{"compound": "MnIr4Ga3", "space_group": "I4/mmm", "system": "Co substituting for Mn, 1 in 4", "method": "PBEsol", "density of states within about 0.4 eV of the Fermi level [states/eV per atom]": 0.411, "spin polarisation near the Fermi level [%]": 16.99, "net spin moment of the cell [μB]": 15.68, "largest spin moment on one atom [μB]": 3.561}